formula & symmetry & system & functional & remark & result \\
\hline
isolated N⁰–Se⁰ atom pair & - & lowest electronic state found, relative to the separate atoms & scalar-relativistic PBE0 & not checked against measurements & pair interaction energy at an interatomic distance of 0.4 Å 954.6 eV; pair interaction energy at an interatomic distance of 0.45 Å 682.9 eV; pair interaction energy at an interatomic distance of 0.5 Å 500.6 eV; pair interaction energy at an interatomic distance of 0.6 Å 286.6 eV; pair interaction energy at an interatomic distance of 0.7 Å 173.9 eV; pair interaction energy at an interatomic distance of 0.8 Å 106.3 eV \\
a-InGaO (In:Ga = 1:1) & - & O atom (bonded to 3 In and 1 Ga; 2.67 Å from the defect) at an O vacancy holding one H (charge +1; as H on metal; the missing O was bonded to 3 In and 1 Ga; nearest metals Ga at 1.9 Å, In at 2.2 Å, In at 2.5 Å, In at 2.8 Å and In at 3.2 Å) & HSE06 on r2SCAN geometries & such values missed their lab check; a learned potential made the glass & ¹⁷O NMR quadrupolar coupling parameter C_Q -1.45 MHz \\
3C-carborundum & #216 & C-site Ni (Ni$_{C}$), neutral, 1e20 defects/cm³ & HSE06 (partly with r2SCAN force constants) + T-matrix and Boltzmann transport & the same calculation in r2SCAN missed its lab check; may not be converged in the phonon mesh; from a small supercell, whose images affect the defect strongly & κ$_{ph}$ at T = 200 K 171 W/(m·K); κ$_{ph}$ at T = 400 K 119 W/(m·K); κ$_{ph}$ at T = 600 K 92.9 W/(m·K) \\
3R-tantalum carbosulfide & - & r2SCAN structure & LAK + Boltzmann transport with a constant relaxation time & the same calculation in r2SCAN missed its lab check on Hall coefficients for a constant mean free path; without dispersion, so weakly bound layers or chains may lie too far apart; so anisotropic that a polycrystal's value can lie far from the mean; numerically unsure, as it hardly conducts in one direction & ordinary Hall coefficient for B ∥ a and ω$_{cτ}$ ≪ 1 at 295 K (R$_{H}$ < 0 for electrons) 5.21 ×10⁻¹⁰ m³/C; initial slope dρ_H/dB of the ordinary Hall resistivity at 295 K for B ∥ c (negative if electron-like) -0.818 ×10⁻¹⁰ m³/C; ordinary ⟨R$_{H}$⟩ (295 K, B → 0, orientation average) 3.20 ×10⁻¹⁰ m³/C \\
H on O's site in a stack of amorphous HfO2 between Pt(111) electrodes & - & 1.9 Å from the electrode's outer plane at interface 1, at a site bonded to 2 Hf + 1 Pt, 9.9×10¹³ per cm² & r2SCAN meta-GGA & one site in one model; the defect moves or rebonds away from this site; includes a wider rearrangement of the stack; only its sign was checked against measurements & ΔΦ$_{B}$,n (> 0 when the effective work function increases) -0.23 eV \\
SiMe3(NMe2) adsorbed on bare anatase TiO2(101) & - & coverage 0.86 per nm², intact & r2SCAN+rVV10 & - & net Bader charge of the adsorbate 0.12 e; vacuum level shift upon adsorption -0.89 eV \\
fluorinated α-Al$_{2}$O$_{3}$(0001) with 10.2 F/nm² & - & reaction Al(NH3)2* + 3 F* → Al vacancy + AlF3(NH3)2(g) at a top Al atom (originally bonded to 3 F and 3 O), in a rebuilt form of the surface, 1.37 nm² cell & HSE06-D3(BJ)//r2SCAN+rVV10 & not checked against measurements; a state may be metastable; the starting site has a lower form; the surface has many rebuilt forms, and lower ones may exist & E$_{des}$ of the etch product 5.09 eV \\
second transition state in the aqueous cleavage of the Si-H bond of Si(GeH3)F2-H (a cluster model of SiGe) by F⁻ & - & 3 further explicit waters, etchant at 1 mol/L, associative path; at this point: Si-O forms and Si-F breaks & ωB97M-V/SMD//B3LYP-D4 & - & Wiberg bond index (WBI) for the Si-H bond to the departing group 0.86; IAO-derived charge of the silicon center 1.35 e; IAO partial charge of the leaving hydrogen atom -0.20 e; Wiberg bond index (WBI) for the incipient Si–O bond 0.03 \\
wurtzite GaN with 12.5% Zn and 12.5% Si on the cation sublattice & - & stress-free, one quasi-random Ga36Zn6Si6N48 cell, lowest unconstrained path found for polarization reversal in 48 formula units & r2SCAN+rVV10 & not checked against measurements & energy barrier for polarization reversal 103.4 meV per formula unit \\
the fcc Ir(111) / Si-terminated fluorite NiSi2(111) junction & - & listed from the bottom up, matched at 13:7 surface cells, strained by up to 1.4%, each crystal's close-packed rows turned from the last one's by 5° & RPBE & the same calculation in r2SCAN missed its lab check; an idealized interface & work of adhesion between the lower Ir and the upper NiSi$_{2}$ 2.97 J/m^2 \\
amorphous-phase InGaZnO$_{4}$ & - & O atom (bonded to 2 In and 1 Ga; 3.22 Å from the defect) at interstitial H (charge +1; as a hydroxyl; nearest metals Zn at 2.2 Å, In at 2.5 Å, In at 2.6 Å, Ga at 2.6 Å and In at 2.7 Å) & LAK on r2SCAN geometries & such values missed their lab check; a learned potential made the glass & ¹⁷O NMR quadrupolar coupling parameter C_Q 4.06 MHz \\
aqueous cleavage of the Sn-O bond of Sn(OH)3-OIn(OH)2(H2O) (a cluster model of an oxide of In, Ga, Zn or Sn, such as IGZO or ITO) by HF2⁻ & - & 3 further explicit waters, etchant at 1 mol/L, a path on which the metal first binds the new group & PBE0-D3(BJ)/SMD//B3LYP-D4 & this method missed its lab check; includes the metal's uptake of water; the metal may hold too few waters; forms with a further bridge, which can be much lower, were left out & relative Gibbs energy of the pre-reactive complex (25 °C, separated reactants as zero) -59.1 kJ mol⁻¹; Gibbs energy of activation for TS1 measured from the separated reactants (Sn-F formation and H transfer, 25 °C) -47.6 kJ mol⁻¹; ΔG(INT1) at 25 °C relative to separated reactants (scissile bond intact, incoming non-water ligand coordinated to the metal) -93.8 kJ mol⁻¹; ΔG of TS2 vs. separated reactants (Sn–F formation, 25 °C) -53.9 kJ mol⁻¹; G(INT2) − G(separated reactants) at 25 °C (bond intact, new non-aqua ligand on the metal) -112.7 kJ mol⁻¹; ΔG‡ for Sn-O bond cleavage via TS3 measured from the separated reactants at 25 °C -60.2 kJ mol⁻¹ \\